compound  space group  system  method  remark  density of states within about 0.4 eV of the Fermi level [states/eV per atom]
cubic GeTe  Fm-3m  neutral Te vacancy, 32-atom cell  WC  doubtful  0.226